First-principles data

In-Zn-O in the amorphous phase (In:Zn at. ratio 2:1), H atom (neighbours Zn at 1.76 Å (which has 3 O), In at 1.84 Å (5 O); nearest O at 2.59 and 2.60 Å) at an O vacancy holding one H (charge +1; as H on metal; the missing O was bonded to 3 In and 1 Zn; nearest metals Zn at 2.2 Å, In at 2.2 Å, In at 2.3 Å, In at 2.3 Å and Zn at 3.4 Å) by HSE06 on r²SCAN geometries (remark: such values missed their lab check, which had only other elements; a learned potential made the glass) → nuclear quadrupole coupling constant C_Q of ²H 0.066 MHz, quadrupole asymmetry parameter η 0.23
reaction Mo(N(CH3)2)2(NH3)* → Mo(N(CH3)2)2(NH2)* + H* on Mo/N-terminated β-Mo2N(001) by harmonic transition-state theory on RPBE//rev-vdW-DF2 (remark: the barrier may be too low, as DFT didn't follow the whole path) → log10 of the forward rate constant in s⁻¹ at 200 °C 4.7, log10 of the forward rate constant in s⁻¹ at 300 °C 6.1, log10 of the forward rate constant in s⁻¹ at 400 °C 7.0, log10 of the reverse rate constant in s⁻¹ at 300 °C, per site at unit coverages -0.1
gaseous WCp(CO)2, name: dicarbonyl(cyclopentadienyl)tungsten by ωB97M-V//ωB97X-D3(BJ) (remark: not checked against measurements; a ground state's spin is unsure) → ionisation energy (vertical) 7.19 eV, adiabatic IP 6.81 eV, EA_v 1.29 eV, adiabatic electron affinity (EA_a) 1.47 eV, anion vertical electron detachment energy (VEDE) 1.66 eV
the gas-phase ion-pair formation e⁻ + C2N2 → CN⁺ + CN⁻ + e⁻, parent molecule: cyanogen by B2GP-PLYP-D3(BJ)//ωB97X-D3(BJ) (remark: not checked against measurements) → thermodynamic threshold (T = 0 K) 16.28 eV
amorphous SiO2 with 4.1 OH per nm², C atom (in C12H34N4Zr; bonded to 3 H and C; 5.1 Å above the adsorbate-free surface's top heavy atom) of reacted Zr(NEtMe)4 (turned into C12H34N4Zr (with H2 from the slab, on O)), coverage 0.69 per nm² by r²SCAN on r²SCAN+rVV10 geometries (remark: one small patch, and a learned potential made the glass; the surface is metastable, as it has a lower form; other products may be lower) → net Bader charge of the carbon atom in the ground state 0.03 e, Bader charge of C with the core hole (hole charge included) -1.12 e, Bader electrons gained by the adsorbate upon core-hole creation (overestimates the charge transfer) 0.09
gas-phase reaction AlMe2(vinyl) → AlHMe2 + C2H2 by ωB97M(2)//PBE0-D3(BJ) (remark: not checked against measurements) → enthalpy of reaction at 298 K 179.5 kJ mol⁻¹
Ga-Zn-O in the amorphous phase (Ga:Zn at. ratio 2:1), O atom (bonded to 2 Ga at 1.82 to 1.83 Å), non-defective cell, melt-quench realization 2 by HSE06 on r²SCAN geometries (remark: such values missed their lab check; a learned potential made the glass) → electric quadrupole coupling constant C_Q of the O-17 nucleus 5.71 MHz
Ti [P63/mmc, hexagonal], O atoms randomly occupying interstitial sites, c = 6.2/100 per lattice site by r²SCAN on PBEsol geometries → rough proportion of the projected density of states (PDOS) at the Fermi energy due to titanium 100 %, rough proportion of the projected density of states (PDOS) at the Fermi energy due to oxygen 0.0 %
reaction Ni(CH2CHCH2)Cp(g) + SiH3N(CH3)2(g) → NiSi(s) + 8/5 CpH(g) + CH3NCH2(g) + 11/5 H2(g) by optB88-vdW//rev-vdW-DF2 (remark: this method missed its lab check, putting depositions too far uphill) → ZPE-uncorrected reaction energy (electronic energies only) 0.20 eV, reaction Gibbs energy at 200 °C with all gaseous species at partial pressures of 1 bar -1.75 eV, reaction Gibbs energy at 300 °C with all gaseous species at partial pressures of 1 bar -2.09 eV, reaction Gibbs energy at 400 °C with all gaseous species at partial pressures of 1 bar -2.43 eV
diamond cubic Si, iron interstitial defect complexed with a hydrogen interstitial defect, spin-3/2 center with charge 0, near-Cs symmetry by r²SCAN on HSE06 geometries → summed spin population Σρ(Fe) 2.56 electrons, summed spin population Σρ(H) 0.02 electrons, summed spin population Σρ(Si) 0.41 electrons
In-Zn-O in the amorphous phase (In:Zn at. ratio 1:1), O atom (bonded to 3 In and 1 Zn; 3.50 Å from the defect) at an O vacancy holding one H (charge +1; as H on metal; the missing O was bonded to 1 In and 3 Zn; nearest metals Zn at 1.9 Å, Zn at 2.0 Å, Zn at 2.1 Å, Zn at 2.7 Å and In at 3.0 Å) by r2SCAN (remark: such values missed their lab check; a learned potential made the glass; includes a lasting rearrangement of the glass; the sign means little, as η is near 1) → electric quadrupole coupling constant C_Q of the O-17 nucleus -2.72 MHz, quadrupole asymmetry parameter η 0.98
Al2Sc [Fd-3m, cubic], V_Al–V_Sc complex by RPBE (remark: the same calculation in r2SCAN missed its lab check on diffusion in compounds) → diffusion energy barrier 0.74 eV, Q (formation plus migration), stoichiometric crystal at 300 °C 3.79 eV
short-circuited TiN(111)/Pca2_1-Hf0.5Zr0.5O2(001)/TiN(111) heterostructure with each electrode terminated by its Ti plane, 8 cation planes thick, ordered alloy, rock-salt TiN strained to fit the film, abrupt single-domain model, polarization counted from cubic fluorite, with 1 O added for each outermost cation at its top interface by PBEsol with a finer k-mesh on r²SCAN+rVV10 geometries (remark: not checked against measurements) → excess energy of the P↑ state over the P↓ state -0.15 J/m2
bare Ru(0001) vs. amorphous Si3N4 (4.3 nm⁻² NH2, 4.3 nm⁻² NH), initial uptake of bis(ethylcyclopentadienyl)ruthenium after the inhibitor 2,2,6,6-tetramethyl-3,5-heptanedione (enol) (100 Pa; a layer with a one-molecule gap in each cell wherever it stays), partial pressure of the precursor: 10 Pa by transition-state theory on optB88-vdW//r²SCAN+rVV10 (no better than guessing on published processes) (remark: r2SCAN+rVV10 missed its lab check on sticking probabilities; first steps on ideal surfaces, not a film's selectivity; one patch of a glass that a learned potential made; the limits are for a further step that takes 1 s or no time; the slab has a lower form; this approach missed its lab check on selectivity; uptake on Ru(0001) is rough; uptake on Si3N4 is rough) → lower limit of log10 of the uptake-rate ratio Ru(0001)/Si3N4 at 150 °C 0.0, upper bound for the uptake rate on Ru(0001) relative to that on Si3N4, as log10, at 150 °C 23.8
Ti2N [P42/mnm], interstitial Cu by r2SCAN (remark: not checked against measurements) → Cu defect formation energy (reference: elemental bulk Cu) 3.39 eV
GaAs(110) (clean surface), surface Ga atom (bonded to 2 As, and to 2 O of the adsorbate; 0.6 Å below the adsorbate-free surface's top heavy atom) beside reacted O3 (split into O2 (on As and Ga) and O (on Ga)), surface coverage 0.74 nm⁻² by PBEsol ΔSCF on r²SCAN+rVV10 geometries (remark: its lab check passed, but had no case like this; its calibration, in a metal, may not carry over; other products may be lower) → Ga 2p3/2 BE (vs. E_vac of the adsorbate-free surface, one-point calibration to experiment) 1122.15 eV
O vacancy near the interface of nitrided SiO2 on Si(001), 1.2 Å into the amorphous SiO2 from interface 1, total charge 0, reaction: Si-Si + H2 → Si-H + H-Si by r2SCAN (remark: one path at one site in one model; only H's modes are counted; not checked against measurements) → ΔZPE of the forward barrier for H 0.064 eV, forward-barrier shift from zero-point motion with deuterium 0.045 eV, ΔZPE of the reverse barrier with hydrogen -0.093 eV, ΔZPE of the reverse barrier with deuterium -0.066 eV, reaction ZPE change, products minus reactants, with ¹H 0.157 eV, zero-point energy contribution to ΔE of reaction, with deuterium 0.111 eV
gas-phase reaction Cu(iPr-amd) → Cu + iPr-amd, iPr-amd: N,N'-diisopropylacetamidinato by a collision-limit estimate on ωB97M(2)//PBE0-D3(BJ) (remark: not checked against measurements) → log10 of the upper limit to the high-pressure-limit rate constant (s⁻¹) at 200 °C -14.5, log10 of the upper limit to the high-pressure-limit rate constant (s⁻¹) at 300 °C -9.0, log10 of the upper limit to the high-pressure-limit rate constant (s⁻¹) at 400 °C -5.2
Pt adatom on free-standing single-layer 1H-MoS2 under 6% biaxial tensile strain, with one S vacancy in the top face and one in the bottom face as close as possible by r²SCAN+rVV10 (remark: this method missed its lab check) → E_bind at the most favourable binding site, free-atom reference, positive when bound 7.27 eV, relative energy of the permeation transition state (reference: isolated atom) -7.26 eV, most favorable site energy measured from bulk platinum -1.16 eV, formation energy of the pass-through transition state, referenced to bulk Pt -1.15 eV
a free-standing (111) film of 5 cation layers cut from polar orthorhombic (Pca21) HfO2, polar axis c, with 3 H2O taken up on each face and 1 × (H⁺ taken off on the positive face and H⁺ added on the negative face) per 45 Å² cell by r²SCAN+rVV10 (remark: not checked against measurements) → ⟨d_bond⟩ in cation layer 1 from the P+ face 2.130 Å, ⟨d_bond⟩ in cation layer 2 from the P+ face 2.128 Å, ⟨d_bond⟩ in cation layer 3 from the P+ face 2.131 Å, ⟨d_bond⟩ in cation layer 4 from the P+ face 2.129 Å, ⟨d_bond⟩ in cation layer 5 from the P+ face 2.130 Å
elementary step *SiIN(C(CH3)(NCH(CH3)2))(CH(CH3)2) → *SiN(C(CH3)(NCH(CH3)2))(CH(CH3)2) + *I on the Co/Si termination of CoSi(100) by harmonic transition-state theory on rev-vdW-DF2 (remark: this method missed its lab check on barriers) → log10 of the forward rate constant in s⁻¹ at 200 °C 11.2, log10 of the forward rate constant in s⁻¹ at 300 °C 11.6, log10 of the forward rate constant in s⁻¹ at 400 °C 11.8, log10 of the reverse rate constant in s⁻¹ at 300 °C, per site at unit coverages 12.2
gaseous LaCp3(C2H4) by PBE0-D3(BJ) → shortest La-C bond length (center to ligand) 2.806 Å, largest La-C separation between central La and a ligand C 3.242 Å, q_IAO of the central La 1.08 e, central-atom La charge from Bader charge analysis 1.86 e
Al solute atom at the [1-10]-axis Σ3 symmetric tilt CSL boundary on the (111) plane of bcc Mo, 1 solute atom per 0.69 nm² by r2SCAN (remark: only its sign was checked against measurements) → Rice-Wang change in cleavage work per impurity atom (negative when embrittling), impurity at its minimum-energy site on either cleaved surface -0.47 eV, work of separation with solute minus that without, per area (solute at the most stable site of either fracture surface) -0.11 J/m2
surface dissociation step CH2* + * → CH* + H* on N/Ti-terminated TiN(100) by harmonic transition-state theory on RPBE//rev-vdW-DF2 → log10 of the forward rate constant in s⁻¹ at 200 °C 2.3, log10 of the forward rate constant in s⁻¹ at 300 °C 4.1, log10 of the forward rate constant in s⁻¹ at 400 °C 5.4, log10 of the reverse rate constant in s⁻¹ at 300 °C, per site at unit coverages 9.8